First-principles data

HISS + one-dimensional multiphonon theory with HSE06 coupling run on HfO2 in Pca21, vacancy of O, on the O site with 4 Hf neighbours at a mean 2.18 Å, net spin 1 μB at charge -1 and 0 μB at charge -2 (remark: such values missed their lab check badly, and real capture can be far faster) finished: direct multiphonon capture cross-section at 300 K (electron capture at charge -1) = 2.8e-17 cm²